Calculated properties

compound & symmetry & theory & volume [Å³/atom] \\
\hline
Ti2SnB & R-3m, No. 166 & DFT (r2SCAN) & 15.2 \\
CaEu2Cl6 & P-3, No. 147 & DFT (r2SCAN) & 24.9 \\